Computed values

Li6Nb2O7 (space group P-1), P substitutional on O (P_O) (site 3 of 4), x_P = 7.14% by DFT-PBEsol → computed widest gap near the Fermi level 0.961 eV, computed gap between filled and empty levels 0.000 eV
InAsS4 (space group I-4), Ge substitutional on As (Ge_As), sublattice concentration 1/5 by hybrid DFT (HSE06) → computed widest gap near the Fermi level 2.784 eV, computed gap between filled and empty levels 0.093 eV, net spin moment of the cell 1 μB, largest spin moment on one atom 0.129 μB
Cr2Co(101) (space group I4/mmm), 9.4-Å-thick slab by DFT (r2SCAN) → density of states within about 0.2 eV of the Fermi level 1.117 states/eV per atom
CaYIr, (110)-oriented slab, thickness ≈ 7 Å by hybrid DFT (HSE06) (remark: doubtful: the gap is so narrow that the bands may be crossed or inverted) → computed smallest direct gap 0.102 eV
YScAsSe (space group R3m), neutral vacancy on the Y sublattice (V_Y), 52-atom cell, μi = μi(pure element) by hybrid DFT (HSE06) (remark: doubtful: it includes the strain energy of another functional's geometry) → defect formation energy 2.46 eV
Ba2Sc2O5 (space group C2/c), H substitutional on O (H_O) (site 2 of 4), sublattice concentration 1/20 by hybrid DFT (HSE06) → largest spin moment on one atom 0.030 μB
Sr2RhZn (space group R3m) by r2SCAN+SOC → density of states within about 0.4 eV of the Fermi level 0.584 states/eV per atom
CuHgInTe3 (space group Cm), neutral Te self-interstitial (Te_i), 36 atoms/cell by hybrid DFT (HSE06) → computed widest gap near the Fermi level 0.597 eV, computed gap between filled and empty levels 0.597 eV
Hf3ZrS5Te3 (space group Pm), neutral vacancy on the Te sublattice (V_Te) (next to 1 Hf and 2 Zr), 24 atoms/cell by DFT (r2SCAN) (remark: doubtful: the moment doesn't fit the electron count, so bands are partly filled on this k-mesh) → net spin moment of the cell 1.768 μB, largest spin moment on one atom 0.331 μB
Ga3Al2P4Sb (space group R3m) by hybrid DFT (HSE06) → lattice constant a 3.961 Å, lattice constant c 48.58 Å, density 3.840 g/cm³, mean distance to the nearest neighbour 2.389 Å, shortest distance between two atoms 2.357 Å
MgTa2O6 (space group C2/m) by hybrid DFT (HSE06) (remark: doubtful: it includes the strain energy of another functional's geometry) → energy of formation -2.92 eV/atom
Mo2Ru5Cu (space group Amm2) by PET-OMAD-S (machine-learned potential) → volume 13.5 Å³/atom
YNiIn2(001) (space group Cmcm), 14.5-Å-thick slab by DFT (LDA) → work function 4.31 eV
Mg3IrCu (space group Cmcm) by PET-OMat-S (machine-learned potential) → shear modulus (Hill average) 28.32 GPa, Young's modulus (Hill average) 75.28 GPa, Poisson's ratio (Hill average) 0.329, longitudinal speed of sound in a polycrystal 4.109 km/s, transverse speed of sound in a polycrystal 2.075 km/s, elastic Debye temperature 271.5 K
Mg4Pt2InAl(11-20) (space group P-6m2), 9.0-Å-thick slab by DFT-PBEsol → density of states within about 0.2 eV of the Fermi level 0.445 states/eV per atom
AgZnGa, (11-20)-oriented slab, ca. 9 Å thick, outermost silver exchanged for gold by DFT (r2SCAN) → work function 4.57 eV
Zr3Pd4Sb4 (space group P1), neutral vacancy on the Sb sublattice (V_Sb) (site 3 of 4), 33 atoms/cell by DFT (LDA) → density of states within about 0.4 eV of the Fermi level 0.445 states/eV per atom
Fr2PdBr6 (space group Fm-3m), Cu substituting for Pd, 1 in 4 by DD-r2SCANH (remark: doubtful) → computed widest gap near the Fermi level 1.070 eV, net spin moment of the cell 3 μB
CaNi4O8 (space group R-3m) by BEEF-vdW → density of states within about 0.4 eV of the Fermi level 0.568 states/eV per atom, spin polarisation near the Fermi level 25.16 %, largest spin moment on one atom 1.404 μB
CaZnGa3, (100) film, about 8 Å thick, with Mg for the outermost Ca by hybrid DFT (HSE06) → computed band gap 0.00 eV
orthorhombic TlO4Cl (space group Pnma), (001) surface, 7.5 Å film by DFT-PBEsol → surface energy 0.07 J/m2
CaPt6B2 (space group P-31m), neutral vacancy on the B sublattice (V_B), 27-atom cell, μi = μi(pure element) by PET-MAD-S 1.6 (machine-learned potential) → defect formation energy 2.29 eV
YAgW2O8 (space group C2/m), neutral O vacancy (site 3 of 5), 24-atom cell by hybrid DFT (HSE06) (remark: doubtful) → computed widest gap near the Fermi level 2.168 eV
BaAg2Ge2(100) (space group I4/mmm), 6.8-Å-thick slab by DFT (r2SCAN) → work function 3.65 eV
ScTa2Al4 (space group I4/mmm), Ti substituting for Ta, 1 in 8 by PET-OMAD-S (machine-learned potential) → substitution energy -0.36 eV
PtPdTe3Se (space group P3m1) by HSE06+D3(BJ) → density of states within about 0.2 eV of the Fermi level 0.382 states/eV per atom
Sn6SSeTe4 (space group P-3m1) by DFT-PBEsol → lattice constant a 4.343 Å, lattice constant c 21.12 Å
Sc3Co2RhPt6 (space group C2/m) by hybrid DFT (HSE06) (remark: doubtful) → energy of mixing from ScRhPt2 and ScCoPt2 in the P4/mmm structure -30.32 meV/atom
In2GaAlS6 (space group C2/c), Tl substitutional on Ga (Tl_Ga), sublattice concentration 1/4 by hybrid DFT (HSE06) → computed widest gap near the Fermi level 2.249 eV, computed gap between filled and empty levels 2.249 eV
Mg4IrNiIn2 (space group P-6m2) by DFT (LDA) → density of states within about 0.4 eV of the Fermi level 0.492 states/eV per atom
Sr7In3O2 (space group P2/m), neutral In vacancy (next to 12 Sr), 24-atom cell, from the pure elements by PET-OMAD-S (machine-learned potential) → defect formation energy 2.08 eV
Ge5Si7 (space group Pm), C substituting for Ge (site 1 of 5), 1 in 10 by r2SCANh → computed widest gap near the Fermi level 0.816 eV, computed gap between filled and empty levels 0.816 eV